DFT-r2SCAN run on Si₂Ge≡Ge• centre near the SiO2/relaxed Si0.75Ge0.25(001) interface, 1.4 Å into the Si0.75Ge0.25 from interface 1, total charge +1, reaction: Ge-H + H in a bond of the channel → bare Ge + H2 (remark: one path at one site in one model; the same calculation in HSE06 missed its lab check) finished: transition state energy (E_TS) with respect to the isolated neutral DB, gaseous H2 and a hole at the Si0.75Ge0.25 valence band edge = 1.09 eV, final-state energy minus the summed energies of the lone neutral dangling bond, gas-phase H2 and a hole at the Si0.75Ge0.25 valence band edge = 0.31 eV